Computed values

r2SCAN+rVV10 predicts that P63/mmc MoS2(0001) on Fm-3m LiF(100) has a work of separation of 0.304 J/m², a shortest distance across of 2.97 Å and an interface dipole of 0.0724 eV.